Calculated properties

rev-vdW-DF2 predicts that solid Mn(C5H4tBu)2 (molecular crystal, space group P21/c, 2 formula units per primitive cell) (remark: this method missed its lab check on differences between like compounds; this functional's sublimation energies depend on the pseudopotentials) has an enthalpy of sublimation at 298 K of 105.4 kJ/mol. r²SCAN-D4//rev-vdW-DF2 gives the sublimation Fe2(C4H14NSi2)4(s) → Fe2(C4H14NSi2)4(g) (C4H14NSi2 has SMILES C[SiH](C)[N-][SiH](C)C) (molecular crystal, space group P-1, 1 formula unit per primitive cell) (remark: the same calculation in rev-vdW-DF2 missed its lab check on differences between like compounds; the crystal's bond lengths may be wrong, to judge by measurements) an enthalpy of sublimation at 298 K of 144.1 kJ/mol. PBE0-D4//rev-vdW-DF2 predicts that solid Ti(C4H10Se)2Cl4 (C4H10Se has SMILES CC[Se]CC) (molecular crystal, space group P21/c, 4 formula units per primitive cell) (remark: the same calculation in rev-vdW-DF2 missed its lab check on differences between like compounds) has an enthalpy of sublimation at 298 K of 116.2 kJ/mol. rev-vdW-DF2 gives solid Pt(C8H5F3NO)2 (C8H5F3NO has SMILES [O-]C(=Cc1ccccn1)C(F)(F)F) (molecular solid, space group: P$\bar{1}$, formula units per primitive cell: 2) (remark: this method missed its lab check on differences between like compounds; this functional's sublimation energies depend on the pseudopotentials) an enthalpy of sublimation at 298 K of 141.8 kJ/mol.